Simulation summary

With DFT-r2SCAN, we obtain for cubic BaTiO3 (+2.4% (001) biaxial strain, out-of-plane dimension fixed) a strain energy of 17.19 meV/atom and a mean biaxial stress (tension positive) of 8.900 GPa.
With MACE-MPA-0+D3(BJ) (machine-learned potential), we obtain for La2YLuO6 (lanthanum yttrium lutetium oxide) in Pm, #6 (uniaxial strain ε = -2% along [001]) a strain energy of 1.810 meV/atom and a σ_uniaxial (tensile > 0) of -2.071 GPa.
With DFT-PBE, we obtain for delafossite CuInO2 in R-3m, #166 (uniaxially strained by -3% along [0001], zero transverse strain) a strain energy of 13.14 meV/atom and a σ_uniaxial (tensile > 0) of -9.707 GPa.
Calculations on a sheet of Bi2Te3 (+1% biaxial strain in its plane) with PBE+D3(BJ) yield a strain energy of 1.517 meV/atom and a mean normal membrane stress (tension positive) of 0.720 N/m.
With EAM (force field), we obtain for Ta2WMo2 in I4mm (+1.5% biaxial strain in the (001) plane) a strain energy of 8.229 meV/atom and a mean biaxial stress (tension positive) of 5.245 GPa.
With Stillinger-Weber (force field), we obtain for HgZn3S3Se in P3m1, #156 (uniaxial strain ε = +1% along [1-100]) a strain energy of 0.572 meV/atom and a σ_uniaxial (tensile > 0) of 0.843 GPa.
Calculations on wurtzite CdTe in P63mc (+3% biaxial strain in the (0001) plane, other dimensions held) with PET-OMat-S (machine-learned potential) yield a strain energy of 15.22 meV/atom and a mean biaxial stress (tension positive) of 2.129 GPa.
Calculations on Fe3RhN (iron rhodium nitride) in Pm-3m, #221 ((111) plane strained biaxially by -0.8%) with DFT-PBE (remark: doubtful) yield a strain energy of 1.260 meV/atom and a mean biaxial stress (tension positive) of -2.256 GPa.
With PBE+D3(BJ), we obtain for beta-BiI in C2/m (+3% uniaxial strain along [100]) a strain energy of 1.457 meV/atom and a σ_uniaxial (tensile > 0) of 0.395 GPa.
Calculations on CaZn4Cu in Cmmm (-0.75% biaxial strain in the (001) plane) with PET-MAD-S 1.6 (machine-learned potential) yield a strain energy of 0.787 meV/atom and a mean biaxial stress (tension positive) of -1.043 GPa.
With DFT-PBE, we obtain for MgZn2O3 (magnesium zinc oxide) in Cmc21, #36 (uniaxial strain ε = +1.6% along [010]) a strain energy of 1.151 meV/atom and a σ_uniaxial (tensile > 0) of 1.949 GPa.
Calculations on CuInSn2P4 in I-4 (+3.6% shear strain between [100] and [001]) with PET-OMAD-S (machine-learned potential) yield a strain energy of 4.035 meV/atom and a shearing stress of 1.552 GPa.
With DFT-PBEsol, we obtain for Sb4Se2STe3 in Cm (+3% biaxial strain in the (010) plane) a strain energy of 7.500 meV/atom and a mean biaxial stress (tension positive) of 1.332 GPa.
Calculations on Ba2PbSnO6 (barium lead tin oxide) in P4/mmm, #123 (uniaxial strain ε = -1% along [110]) with PET-OMAD-S (machine-learned potential) yield a strain energy of 1.040 meV/atom and a σ_uniaxial (tensile > 0) of -2.272 GPa.
Calculations on RhPt intermetallic in R-3m, #166 ((0001) plane strained biaxially by +1.6%) with DFT-r2SCAN (remark: doubtful) yield a strain energy of 9.619 meV/atom.
With Tersoff (force field), we obtain for Ge3Si in P63mc, #186 ((0001) plane strained biaxially by -0.8%) a strain energy of 1.717 meV/atom and a mean biaxial stress (tension positive) of -1.585 GPa.